Simulation summary

compound & space group & theory & result \\
\hline
MoF4 & Fdd2 & r2SCAN+U & magnetization M 0.00 μ_B/atom \\
MoON & #59 & r2SCAN & V/N 12.1 Å3/atom \\